First-principles data

crystal & case & theory & remark & per-cell infrared absorption intensity summed over x and y in the surface plane [km/mol] \\
\hline
hydroxylated α-Al2O3(0001), with 15.3 bridging OH per nm² & band of the skeletal bend at CH bonded to two C and Ru (mixed with the antisymmetric Ru-C stretch of CH bonded to two C and Ru; one mode per cell) at the reacting site after the step O-H* + Ru(EtCp)2 → O-Ru(EtCp)* + EtCpH, 1.4 nm² cell & DFT-PBEsol & not checked against measurements; the product may have lower forms; rough, from few k-points & 6.0 \\